Calculated properties

Compound	Case	Method	Remark	Result
interstitial O near the a-La2O3/a-SiO2 interface	1.8 Å deep in the amorphous La2O3 measured from interface #1, number of La bonds 4 for charge +2 e and 4 for charge -2 e	HISS	one site in one model; a metastable level in HSE06; the defect moves or rebonds away from this site; not converged with the cell's size; the same calculation in HSE06 missed its lab check	transition level above valence band of amorphous La2O3 (+1/0) 1.20 eV
V_O with 2 added H near the a-La2O3/a-HfO2 interface	0.5 angstroms inside the HfO2 (amorphous) from interface 1	DFT-r2SCAN	one site in one model; the passivant doesn't stay bonded at the defect; includes a wider rearrangement of the stack; its depth differs with its charge; the same calculation in HSE06 missed its lab check	transition level above valence band of amorphous La2O3 (+4/+2) 1.58 eV